First-principles data

We ran r2SCAN-D4//ωB97X-D3(BJ) on gaseous HfCpBr (name: bromo(cyclopentadienyl)hafnium) (remark: not checked against measurements; a ground state's spin is unsure) and found that its vertical ionization potential is 6.79 eV, its adiabatic ionization energy is 6.40 eV, its EA (vertical) is 0.70 eV and its adiabatic electron affinity (EA_a) is 0.72 eV. When gaseous MnF3 (name: manganese trifluoride) is calculated with r2SCAN-D4//ωB97X-D3(BJ) (remark: not checked against measurements; the double hybrid and the other functionals disagree), the vertical ionization potential is 11.75 eV. When gaseous RuBr (name: ruthenium monobromide) is calculated with ωB97M-V//ωB97X-D3(BJ) (remark: not checked against measurements; includes a large, rough spin-orbit shift), the vertical ionization potential is 8.34 eV, the adiabatic ionization energy is 8.24 eV and the adiabatic electron affinity (EA_a) is 1.27 eV. When gaseous AlH2(vinyl) (name: dihydrido(vinyl)aluminium) is calculated with CCSD(T)//ωB97X-D3(BJ) (remark: not checked against measurements), the vertical ionization potential is 10.60 eV, the adiabatic ionization energy is 9.45 eV, the adiabatic electron affinity (EA_a) is 0.32 eV and the anion vertical detachment energy is 0.88 eV. When gaseous HfHF3 (name: trifluorohydridohafnium) is calculated with r2SCAN-D4//ωB97X-D3(BJ) (remark: not checked against measurements), the vertical ionization potential is 11.80 eV, the adiabatic ionization energy is 10.92 eV, the adiabatic electron affinity (EA_a) is 0.28 eV and the anion vertical detachment energy is 1.71 eV. When gaseous Al(NH3) (name: amminealuminium) is calculated with CCSD(T)//ωB97X-D3(BJ) (remark: not checked against measurements; a structure keeps a stray imaginary mode), the vertical ionization potential is 4.94 eV, the adiabatic ionization energy is 4.96 eV and the adiabatic EA with the anion optimized to a complex of weakly interacting fragments is 0.14 eV. We ran ωB97M-V//ωB97X-D3(BJ) on gaseous SnI4 (name: tin tetraiodide) (remark: not checked against measurements) and found that its vertical ionization potential is 9.67 eV, its adiabatic ionization energy is 9.18 eV and its adiabatic electron affinity (EA_a) is 2.73 eV. We ran B2GP-PLYP-D3(BJ)//ωB97X-D3(BJ) on gaseous Ni(OH)(acac) (name: (acetylacetonato)(hydroxo)nickel) (remark: not checked against measurements) and found that its vertical ionization potential is 9.02 eV. We ran r2SCAN-D4//ωB97X-D3(BJ) on gaseous IrOCl3 (name: trichlorooxoiridium) (remark: not checked against measurements) and found that its vertical ionization potential is 9.58 eV, its adiabatic ionization energy is 9.56 eV and its EA (vertical) is 2.68 eV. We ran ωB97M-V//ωB97X-D3(BJ) on gaseous Mo(allyl) (name: (allyl)molybdenum) (remark: not checked against measurements) and found that its vertical ionization potential is 6.49 eV, its adiabatic ionization energy is 5.93 eV and its EA (vertical) is 0.49 eV. When gaseous MoF2 (name: molybdenum difluoride) is calculated with CCSD(T)//ωB97X-D3(BJ) (remark: not checked against measurements), the vertical ionization potential is 8.99 eV, the adiabatic ionization energy is 8.84 eV and the EA (vertical) is 1.06 eV. We ran CCSD(T)//ωB97X-D3(BJ) on gaseous Me2S2 (name: dimethyl disulfide) and found that its vertical ionization potential is 8.97 eV, its adiabatic ionization energy is 8.06 eV and its adiabatic electron affinity (EA_a) is 0.11 eV. We ran B2GP-PLYP-D3(BJ)//ωB97X-D3(BJ) on gaseous PHCl (name: chlorohydridophosphorus) (remark: not checked against measurements) and found that its vertical ionization potential is 9.18 eV, its adiabatic ionization energy is 9.07 eV, its EA (vertical) is 1.19 eV, its adiabatic electron affinity (EA_a) is 1.36 eV and its anion vertical detachment energy is 1.46 eV. When gaseous Ru(C2H4)(CO)4 (name: tetracarbonyl(ethylene)ruthenium) is calculated with B2GP-PLYP-D3(BJ)//ωB97X-D3(BJ) (remark: not checked against measurements), the vertical ionization potential is 8.61 eV, the adiabatic ionization energy is 7.74 eV, the adiabatic electron affinity (EA_a) is 0.59 eV and the anion vertical detachment energy is 1.72 eV. When gaseous Ni(C2H4) (name: (ethylene)nickel) is calculated with ωB97M-V//ωB97X-D3(BJ) (remark: not checked against measurements; unsure, as CCSD(T) disagrees), the vertical ionization potential is 6.67 eV and the adiabatic ionization energy is 6.42 eV. We ran r2SCAN-D4//ωB97X-D3(BJ) on gaseous ZrCpF2 (name: (cyclopentadienyl)difluorozirconium) (remark: not checked against measurements) and found that its vertical ionization potential is 6.87 eV, its adiabatic ionization energy is 6.79 eV, its EA (vertical) is 0.26 eV, its adiabatic electron affinity (EA_a) is 0.37 eV and its anion vertical detachment energy is 0.41 eV. When gaseous GeMe(OH) (name: hydroxo(methyl)germanium) is calculated with ωB97M-V//ωB97X-D3(BJ) (remark: not checked against measurements), the vertical ionization potential is 8.76 eV, the adiabatic ionization energy is 8.44 eV, the EA (vertical) is 0.06 eV, the adiabatic electron affinity (EA_a) is 0.23 eV and the anion vertical detachment energy is 0.31 eV. We ran r2SCAN-D4//ωB97X-D3(BJ) on gaseous AsMe3 (name: trimethylarsine) (remark: this method's mean absolute error is over its lab check's limit) and found that its vertical ionization potential is 8.51 eV. When gaseous RuCp(CO) (name: carbonyl(cyclopentadienyl)ruthenium) is calculated with CCSD(T)//ωB97X-D3(BJ) (remark: not checked against measurements), the vertical ionization potential is 6.54 eV, the adiabatic ionization energy is 6.37 eV, the EA (vertical) is 1.04 eV, the adiabatic electron affinity (EA_a) is 1.29 eV and the anion vertical detachment energy is 1.52 eV. When gaseous Zr(CH2SiMe3)Cl3 (name: trichloro(trimethylsilylmethyl)zirconium) is calculated with ωB97M-V//ωB97X-D3(BJ) (remark: not checked against measurements), the vertical ionization potential is 9.71 eV, the IE_ad (rearranged cation structure) is 8.91 eV, the EA (vertical) is 0.72 eV, the adiabatic electron affinity (EA_a) is 1.33 eV and the anion vertical detachment energy is 1.92 eV. We ran CCSD(T)//ωB97X-D3(BJ) on gaseous SbEt3 (name: triethylantimony) (remark: not checked against measurements) and found that its vertical ionization potential is 8.06 eV and its adiabatic ionization energy is 7.61 eV. We ran ωB97M-V//ωB97X-D3(BJ) on gaseous SnHCl3 (name: trichlorohydridotin) (remark: not checked against measurements) and found that its vertical ionization potential is 11.89 eV, its adiabatic ionization energy is 10.96 eV, its EA (vertical) is 0.36 eV, its adiabatic electron affinity (EA_a) is 1.85 eV and its anion vertical detachment energy is 3.25 eV. We ran CCSD(T)//ωB97X-D3(BJ) on gaseous SiCl3(NHMe) (name: trichloro(methylamino)silane) (remark: not checked against measurements) and found that its vertical ionization potential is 9.91 eV, its adiabatic ionization energy is 9.25 eV, its adiabatic electron affinity (EA_a) is 0.22 eV and its anion vertical detachment energy is 2.45 eV. When gaseous AuMe(PF3) (name: methyl(trifluorophosphine)gold) is calculated with ωB97M-V//ωB97X-D3(BJ) (remark: not checked against measurements), the vertical ionization potential is 9.41 eV, the adiabatic ionization energy is 8.98 eV, the adiabatic electron affinity (EA_a) is 0.45 eV and the anion vertical detachment energy is 3.04 eV. When gaseous HfEtCl2 (name: dichloro(ethyl)hafnium) is calculated with PBE0-D3(BJ)//ωB97X-D3(BJ) (remark: not checked against measurements), the vertical ionization potential is 7.55 eV, the IE_ad (rearranged cation structure) is 6.69 eV, the EA (vertical) is 0.90 eV, the adiabatic electron affinity (EA_a) is 0.92 eV and the anion vertical detachment energy is 1.03 eV. When gaseous IrCl2 (name: iridium dichloride) is calculated with r2SCAN-D4//ωB97X-D3(BJ) (remark: not checked against measurements), the vertical ionization potential is 9.73 eV, the adiabatic ionization energy is 9.72 eV, the EA (vertical) is 2.78 eV, the adiabatic electron affinity (EA_a) is 2.88 eV and the anion vertical detachment energy is 3.01 eV. When gaseous BBr3 (name: boron tribromide) is calculated with CCSD(T)//ωB97X-D3(BJ), the vertical ionization potential is 10.61 eV and the adiabatic ionization energy is 10.46 eV. We ran ωB97M-V//ωB97X-D3(BJ) on gaseous NbMe2 (name: dimethylniobium) (remark: not checked against measurements) and found that its vertical ionization potential is 6.84 eV, its adiabatic ionization energy is 6.64 eV and its EA (vertical) is 0.52 eV. We ran r2SCAN-D4//ωB97X-D3(BJ) on gaseous B(CF3) (name: (trifluoromethyl)boron) (remark: this method's mean absolute error is over its lab check's limit) and found that its vertical ionization potential is 9.89 eV. We ran r2SCAN-D4//ωB97X-D3(BJ) on gaseous SiCl2(PMe3) (name: dichloro(trimethylphosphine)silicon) (remark: not checked against measurements) and found that its vertical ionization potential is 7.52 eV, its adiabatic ionization energy is 6.81 eV, its adiabatic electron affinity (EA_a) is 0.29 eV and its anion vertical detachment energy is 2.21 eV. We ran ωB97M-V//ωB97X-D3(BJ) on gaseous GeH2(NH2)2 (name: diaminogermane) (remark: not checked against measurements) and found that its vertical ionization potential is 9.68 eV and its adiabatic ionization energy is 8.70 eV. We ran CCSD(T)//ωB97X-D3(BJ) on gaseous Mn(CO) (name: carbonylmanganese) (remark: not checked against measurements) and found that its vertical ionization potential is 7.38 eV and its adiabatic electron affinity (EA_a) is 0.13 eV.